wollastonite (calcium metasilicate) (P-1, No. 2)
functional: HSE06
theoretical minimum direct energy gap: 6.82 eV

YAl2N3 (Cmc21)
functional: HSE06
theoretical minimum direct energy gap: 3.55 eV